Simulation summary

langasite Ba$_3$Fe$_3$TaSi$_2$O$_{14}$ / r2SCAN+U and HSE06 / square of the largest thickness-shear coupling factor k: 5.3 % / highest transverse thin-film piezoelectric coefficient e$_{31}$,f: 0.66 C/m2 / highest figure of merit for piezoelectric energy harvesting: 4.1 GPa
Sc$_2$AlCrO$_6$ [R3] / r2SCAN+U and HSE06 / square of the largest thickness-shear coupling factor k: 3.9 % / highest transverse thin-film piezoelectric coefficient e$_{31}$,f: 0.67 C/m2 / highest figure of merit for piezoelectric energy harvesting: 3.4 GPa
MnTaMoO$_6$ [P4$_2$nm] / r2SCAN+U and HSE06 / square of the largest thickness-shear coupling factor k: 1.4 % / highest transverse thin-film piezoelectric coefficient e$_{31}$,f: 0.97 C/m2 / highest figure of merit for piezoelectric energy harvesting: 2.2 GPa
Sr$_2$ZnSb$_2$ [Cmc2$_1$] / r2SCAN+rVV10 and r2SCAN / square of the largest thickness-shear coupling factor k: 18.4 % / highest transverse thin-film piezoelectric coefficient e$_{31}$,f: 1.15 C/m2 / highest figure of merit for piezoelectric energy harvesting: 7.7 GPa